Within PBE+D3, Al3PAs2 (P3m1) is found to have a ΔHf of -0.55 eV per atom.

Within TPSS, Sn2PbSi5 (Cmm2) (remark: doubtful: it includes the strain energy of another functional's geometry) is found to have a ΔHf of 0.27 eV per atom.

Within PBEsol, WB4 (Immm) is found to have a ΔHf of -0.16 eV per atom.

Ni3Fe (I4/mmm) was studied in PBE, where its ΔHf equals -0.07 eV per atom.

Within LAK, GeBi2S2Te2 (Cm) (remark: doubtful: it includes the strain energy of another functional's geometry) is found to have a ΔHf of -0.10 eV per atom.

Fe2PtNi9 (P4/mmm) was studied in LDA (remark: doubtful: it includes the strain energy of another functional's geometry), where its ΔHf equals 0.00 eV per atom.

TiSnS4 (P-6m2) was studied in rev-vdW-DF2, where its ΔHf equals -0.73 eV per atom.

Within r²SCAN, WVO4 (Cmmm) (remark: doubtful: it includes the strain energy of another functional's geometry) is found to have a ΔHf of -2.40 eV per atom.

Within PBE+U, Mg3Mn3CoO8 (C2/m) is found to have a ΔHf of -2.28 eV per atom.

Within r²SCAN, RuSi (P6_3/mmc) (NiAs-type starting geometry) is found to have a ΔHf of -0.40 eV per atom. Experimentally, RuSi (phase not stated) has a formation enthalpy of -67 kJ/mol (298 K).

Within PBEsol, Ru3Ge (Pm-3m) is found to have a ΔHf of 0.21 eV per atom.

Cd2Zn5O7 (R3m) was studied in PBE, where its ΔHf equals -1.27 eV per atom.